First-principles data

When a substitutional copper impurity at the magnesium site in rutile MgF2 in P42/mnm, No. 136 (-2.4% biaxial strain in the (001) plane, 1/8 doping) is calculated with PBEsol, the substitution energy is 6.52 eV. When As substituting for Si in NiSi2 in Fm-3m (1 in 16) is calculated with PET-MAD-S 1.6 (machine-learned potential), the substitution energy is 1.24 eV. When a substitutional antimony impurity at the selenium site (next to 1 Pt and 2 Sn) in monoclinic SnPtSe4 in P2/m, No. 10 (1 out of 16) is calculated with PET-OMat-S (machine-learned potential) (remark: doubtful: it includes the strain energy of another functional's geometry), the substitution energy is 0.99 eV. We ran PET-OMAD-S (machine-learned potential) on a substitutional selenium impurity at the bromine site in orthorhombic Au2BrI in Amm2, No. 38 (1 out of 8) (remark: doubtful: it includes the strain energy of another functional's geometry) and found that its substitution energy is 0.83 eV. When Sb substituting for Zr in Zr2GeSiO8 in P-4m2 (1 in 4) is calculated with r²SCAN (remark: doubtful: it includes the strain energy of another functional's geometry), the substitution energy is 7.76 eV. When a substitutional lead impurity at the niobium site in trigonal NbWMo in P3m1, No. 156 (1 out of 9) is calculated with r2SCAN+SOC (remark: doubtful: it includes the strain energy of another functional's geometry), the substitution energy is 2.72 eV. When a substitutional cobalt impurity at the nickel site in rhombohedral NiAl in R-3m, No. 166 (1 out of 16) is calculated with PBE, the substitution energy is 0.40 eV. We ran MACE-MPA-0 (machine-learned potential) on S substituting for Cl in rock-salt NaCl in Fm-3m (1 in 16) and found that its substitution energy is 3.20 eV. When a substitutional chlorine impurity at the boron site in tetragonal Co2B in I4/mcm, No. 140 (1 out of 8) is calculated with PET-OMat-S (machine-learned potential), the substitution energy is 4.50 eV. When a substitutional sodium impurity at the barium site in rhombohedral BaCaF4 in R-3m, No. 166 (1 out of 4) is calculated with PBEsol+D3(BJ) (remark: doubtful: it includes the strain energy of another functional's geometry), the substitution energy is 6.60 eV. We ran PBE+D3(BJ) on a substitutional antimony impurity at the tellurium site (site 2 of 3) in trigonal Pt4S2Se3Te3 in P3m1, No. 156 (1 out of 9) and found that its substitution energy is -0.20 eV. We ran r²SCAN on a substitutional mercury impurity at the aluminum site (site 2 of 2) in D022 ZrAl3 in I4/mmm, No. 139 (1 out of 27) (remark: doubtful: it includes the strain energy of another functional's geometry) and found that its substitution energy is 1.04 eV.